Simulation summary

[PBE] GeSi3 (Pm), -3% biaxial strain in the (001) plane: maximum first-shell Ge–neighbour separation r_max = 2.415 Å, relative change in the (001) interplanar spacing = 1.287 %
[PBEsol] Ti2SiGe (#47), uniaxial strain ∥ [001]: -1%: maximum first-shell Ge–neighbour separation r_max = 2.867 Å, mean transverse strain ε_trans = 0.296 %